{"formula": "monoclinic Cu2Si2O5", "sg": "No. 5", "xc": "DFT-r2SCAN", "net magnetic moment μ [μB/atom]": 0.00}
{"formula": "hexagonal SnTa2C", "sg": "No. 194", "xc": "DFT-r2SCAN", "net magnetic moment μ [μB/atom]": 0.00}
{"formula": "trigonal NdGeSbO6", "sg": "No. 149", "xc": "DFT-r2SCAN", "remark": "4f moments left out", "net magnetic moment μ [μB/atom]": 0.00}
{"formula": "orthorhombic Ag2Ba3O2", "sg": "No. 62", "xc": "r2SCAN+rVV10", "net magnetic moment μ [μB/atom]": 0.00}
{"formula": "tetragonal AlN (aluminum nitride)", "sg": "No. 136", "xc": "DFT (LDA)", "net magnetic moment μ [μB/atom]": 0.00}
{"formula": "trigonal Bi2Ca7TeI6", "sg": "No. 162", "xc": "DFT-HSE06", "net magnetic moment μ [μB/atom]": 0.00}
{"formula": "La3AgSiSe7", "sg": "P63", "xc": "r2SCAN+rVV10", "net magnetic moment μ [μB/atom]": 0.00}
{"formula": "rhombohedral RhCu6La7O21", "sg": "No. 148", "xc": "DFT-r2SCAN", "net magnetic moment μ [μB/atom]": 0.00}
{"formula": "orthorhombic SnB2O4", "sg": "No. 60", "xc": "DFT-r2SCAN", "net magnetic moment μ [μB/atom]": 0.00}
{"formula": "α-calcium pentafluoroaluminate", "sg": "No. 15", "xc": "DFT-r2SCAN", "net magnetic moment μ [μB/atom]": 0.00}
{"formula": "MgZn2S3", "sg": "Cmc21", "xc": "DFT-r2SCAN", "net magnetic moment μ [μB/atom]": 0.00}
{"formula": "Ni2Pd4AlSi5", "sg": "Pmc21", "xc": "DFT-r2SCAN", "net magnetic moment μ [μB/atom]": 0.00}
{"formula": "orthorhombic Hf3La2", "sg": "No. 63", "xc": "DFT-r2SCAN", "net magnetic moment μ [μB/atom]": 0.00}
{"formula": "rhombohedral Al2Lu2C3", "sg": "No. 166", "xc": "DFT-r2SCAN", "net magnetic moment μ [μB/atom]": 0.00}
{"formula": "Bi6IrO12", "sg": "R-3", "xc": "DFT-r2SCAN", "net magnetic moment μ [μB/atom]": 0.00}
{"formula": "triclinic BaSi7P10", "sg": "No. 1", "xc": "r2SCAN+rVV10", "net magnetic moment μ [μB/atom]": 0.00}
{"formula": "MgCdAs4", "sg": "F222", "xc": "DFT-r2SCAN", "net magnetic moment μ [μB/atom]": 0.00}
{"formula": "cubic Pt2Pr", "sg": "No. 227", "xc": "DFT-r2SCAN", "remark": "4f moments left out", "net magnetic moment μ [μB/atom]": 0.00}
{"formula": "orthorhombic Al2LaSrO5F", "sg": "No. 63", "xc": "DFT-r2SCAN", "net magnetic moment μ [μB/atom]": 0.00}
{"formula": "cubic Pt7Mg", "sg": "No. 225", "xc": "DFT-r2SCAN", "net magnetic moment μ [μB/atom]": 0.00}
{"formula": "tetragonal Bi3PbIn4", "sg": "No. 140", "xc": "r2SCAN+rVV10", "net magnetic moment μ [μB/atom]": 0.00}
{"formula": "tetragonal ordered NaIn0.5Ga0.5Ge2N4", "sg": "No. 81", "xc": "r2SCAN+rVV10", "net magnetic moment μ [μB/atom]": 0.00}
{"formula": "NbMo2O8", "sg": "C2/m", "xc": "r2SCAN+rVV10", "remark": "the magnetic order is undecided", "net magnetic moment μ [μB/atom]": 0.04}
{"formula": "tetragonal ordered MgSn0.5Si0.5P2", "sg": "No. 82", "xc": "DFT-r2SCAN", "net magnetic moment μ [μB/atom]": 0.00}